Simulation summary

LAK on r²SCAN geometries predicts that a Ga atom (bonded to 4 O; 3.54 Å from the defect) at interstitial H (charge -1; as a hydroxyl; nearest metals Ga at 2.4 Å, Ga at 2.5 Å, Zn at 2.5 Å, Ga at 2.6 Å and In at 2.7 Å) in a-InGaZnO₄ cooled at a rate of 3 × 10¹² K/s (remark: such values missed their lab check; a learned potential made the glass; metals trap two of the electrons, and in HSE06 such forms are almost never as stable as charge +1; includes a lasting rearrangement of the glass; the sign means little, as η is near 1) has a ⁷¹Ga C_Q of 10.1 MHz.